First-principles data

We ran r2SCAN+rVV10 on the reaction H(g) + Cl* → HCl(g) (abstraction by a radical) at a surface Si atom on Cl/Si(001)-(2×1) with ε∥ = +1.5% (lateral cell area of 2.44 nm²) and found that its zero-point correction to E$_a$ from the adsorbed state is 0.00 eV, its zero-point correction to E$_{TS}$, with the separated reactants as the zero of energy is 0.02 eV, its ZPE contribution to the adsorption energy of the precursor state before reaction is 0.02 eV and its change in zero-point energy from the separated reactants to the separated products is 0.14 eV.
We ran r2SCAN+rVV10 on the etch step (*Ge)(*Si)Si(OH)2 + H2O(g) → (*Si)Si(OH)3 + *GeH (H2O breaking the Si-Ge back bond; once the site has reacted with 1 H2O) on (2×1)-reconstructed Si$_{0.5}$Ge$_{0.5}$(100) surface with each dimer atom terminated by one hydrogen atom (at the Si that starts bonded to O at 1.64, O at 1.65, Si at 2.36 and Ge at 2.40 Å, whose 2.40 Å bond breaks, 1.22 nm² cell) (remark: one random arrangement of the alloy) and found that its ZPE(TS) − ZPE(adsorbed reactant) is -0.01 eV, its ZPE correction to E$_{TS}$ (referenced to the separated reactants) is 0.09 eV, its zero-point contribution to the adsorption energy of the reactant is 0.1 eV and its zero-point energy difference, product minus isolated reactants is 0.02 eV.
When the reaction GeH4(g) + H* → GeH3* + H2(g) (exchange with a surface group; the molecule's Ge atom gives one of its own H atoms to the leaving group, and takes the surface's) at a surface Ge atom on H/Ge(001)-(2×1) (lateral cell area of 2.56 nm²) is calculated with r2SCAN+rVV10, the zero-point correction to E$_a$ from the adsorbed state is -0.12 eV, the zero-point correction to E$_{TS}$, with the separated reactants as the zero of energy is -0.09 eV, the ZPE contribution to the adsorption energy of the precursor state before reaction is 0.03 eV and the change in zero-point energy from the separated reactants to the separated products is -0.10 eV.
When the etch step (*O)3Si(OH) + FNO(g) → (*O)3SiF + OH(NO)(g) (FNO replacing OH) on α-cristobalite SiO2(101) with 4.9 single silanols per nm² (1.63 nm² cell) is calculated with r2SCAN+rVV10, the zero-point vibrational energy correction to the barrier from the adsorbed state is 0.01 eV, the ZPE(TS) − ZPE(separated reactants) is 0.05 eV, the zero-point energy contribution to the adsorption energy prior to reaction is 0.04 eV and the ΔE$_{ZPE}$ for the reaction, from isolated reactants to isolated products is 0.03 eV.
When the reaction CH3Cl(g) → CH3* + Cl* (dissociative adsorption; CH3 goes to the Si atom and Cl to the C atom) at an atom of a step's edge and the lower terrace's nearest (bare Si and bare C) on stepped 4H-SiC(000-1) surface with bilayer steps, H-terminated except at the reaction site (lateral cell area of 2.62 nm²) is calculated with r2SCAN+rVV10, the zero-point correction to E$_a$ from the adsorbed state is -0.07 eV, the zero-point correction to E$_{TS}$, with the separated reactants as the zero of energy is -0.02 eV, the ZPE contribution to the adsorption energy of the precursor state before reaction is 0.05 eV and the zero-point vibrational contribution to the energy of reaction, with the separated reactants as the zero of energy and the product as the final state is 0.07 eV.
When the etch step *RuO2Cl + *Cl → RuO2Cl2(g) (the Ru is an adatom, and takes Cl from the terrace) on Ru(0001) with 6.0×10¹⁴ Cl/cm² on its terrace (A = 1.01 nm² per surface cell) is calculated with r2SCAN+rVV10 (remark: the saddle may be that of another motion), the ZPE(TS) − ZPE(IS) is 0.00 eV.
When the reaction H* + H* → H2(g) (recombinative desorption) at neighbouring atoms of two dimers in one row (Si-H and Si-H) on Si$_{0.25}$Ge$_{0.75}$(001)-2×1:H (lateral cell area of 2.51 nm²) is calculated with r2SCAN+rVV10 (remark: one random arrangement of the alloy), the E$_{ZPE}$(TS) − E$_{ZPE}$(initial state) is -0.10 eV and the ZPE(separated products) − ZPE(initial state) is -0.15 eV.
We ran r2SCAN+rVV10 on the reaction O-H* + Zr(NMe2)4 → O-Zr(NMe2)3* + HNMe2 (first ligand exchange) on hydroxylated monoclinic HfO$_2$(-111) with 2.3×10¹⁴ cm⁻² terminal and 2.3×10¹⁴ cm⁻² bridging OH groups (lateral cell area of 1.31 nm²) and found that its zero-point correction to E$_a$ from the adsorbed state is -0.08 eV, its zero-point correction to E$_{TS}$, with the separated reactants as the zero of energy is -0.05 eV, its ZPE contribution to the adsorption energy of the precursor state before reaction is 0.03 eV and its change in zero-point energy from the separated reactants to the separated products is 0.03 eV.
When the etch step *Mg + *OH + HCl(g) → *Mg-Cl + H2O(g) (HCl turning OH into H2O) on hydroxylated MgO(111), with 13.1 bridging OH per nm² (0.91 nm² slab model) is calculated with r2SCAN+rVV10 (remark: the saddle covers only a later part of the step; the saddle may be that of another motion), the zero-point correction to the activation barrier (from the start of the path) is 0.01 eV and the ZPE correction to E$_{TS}$ (referenced to the separated reactants) is 0.13 eV.
We ran r2SCAN+rVV10 on the reaction P (adatom) + Si (top layer) → P (top layer) + Si (adatom) (an adatom's exchange into the top layer) on clean Si0.5Ge0.5(001)-2×1, strained to the lattice of Si (−2.0%) (2.36 nm² cell) (remark: one random arrangement of the alloy) and found that its E$_{ZPE}$(TS) − E$_{ZPE}$(initial state) is -0.03 eV and its zero-point energy correction to the reaction energy is -0.01 eV.
When the reaction Zn (adatom) + Ga (top layer) → Zn (top layer) + Ga (adatom) (an adatom's exchange into the top layer) on GaN(10-10) surface without adsorbates (lateral cell area of 1.32 nm²) is calculated with r2SCAN+rVV10, the E$_{ZPE}$(TS) − E$_{ZPE}$(initial state) is -0.02 eV and the zero-point energy correction to the reaction energy is 0.00 eV.
When the etch step *TiF + *F → TiF2(g) (the Ti is an adatom, and takes F from the terrace) on Ti(0001) with 7.6×10¹⁴ F/cm² on its terrace (A = 1.19 nm² per surface cell) is calculated with r2SCAN+rVV10 (remark: r2SCAN+rVV10's magnetism here may be an artefact; the initial surface has a lower form), the ZPE(TS) − ZPE(IS) is -0.03 eV.
When the reaction BH3(g) → BH2* + H* (dissociative adsorption) at the two atoms of one dimer (bare Si and bare Si) on clean Si(001)-2×1, with one P atom just under the site (2.36 nm² cell) is calculated with r2SCAN+rVV10 (remark: the saddle covers only a later part of the step), the zero-point-energy correction to the energy barrier from the initial state of the path is -0.04 eV and the zero-point correction to E$_{TS}$, with the separated reactants as the zero of energy is 0.06 eV.
When the reaction AlCl3(g) + H* → AlCl2* + HCl(g) (exchange with a surface group; the molecule's Cl atom bonds to the surface group's H atom, and the rest of the molecule stays on the surface) at a surface Al atom on H-covered AlN(0001) (H on three top atoms in four, 1.00 nm² cell) is calculated with r2SCAN+rVV10, the zero-point correction to E$_a$ from the adsorbed state is -0.11 eV, the zero-point correction to E$_{TS}$, with the separated reactants as the zero of energy is -0.04 eV, the ZPE contribution to the adsorption energy of the precursor state before reaction is 0.07 eV and the change in zero-point energy from the separated reactants to the separated products is -0.02 eV.
We ran r2SCAN+rVV10 on the etch step *ReO2 + *O → ReO3(g) (the Re is an adatom, and takes O from the terrace) on Re(0001) with 8.6×10¹⁴ O/cm² on its terrace (A = 1.05 nm² per surface cell) and found that its ZPE(TS) − ZPE(IS) is -0.03 eV.
We ran r2SCAN+rVV10 on the reaction H* + H* → H2(g) (recombinative desorption) at neighbouring atoms of two dimers in one row (Si-H and Si-H) on otherwise clean silicon(001)-2×1 with one arsenic atom bonded to the first atom as its dimer partner (lateral cell area of 2.36 nm²) (remark: a bare dimer is flat rather than buckled in some state) and found that its E$_{ZPE}$(TS) − E$_{ZPE}$(initial state) is -0.10 eV and its ZPE(separated products) − ZPE(initial state) is -0.16 eV.
When the etch step Cl2(g) → Cl (held as an anion, near the surface but with no covalent bond to it) + Cl (on 1 S) (Cl2 breaking its Cl-Cl bond) on monolayer WS2 (A = 1.39 nm² per surface cell) is calculated with r2SCAN+rVV10, the zero-point vibrational energy correction to the barrier from the adsorbed state is -0.01 eV, the ZPE(TS) − ZPE(separated reactants) is 0.01 eV, the zero-point energy contribution to the adsorption energy prior to reaction is 0.01 eV and the difference in zero-point vibrational energy between the product and the separated reactants is 0.02 eV.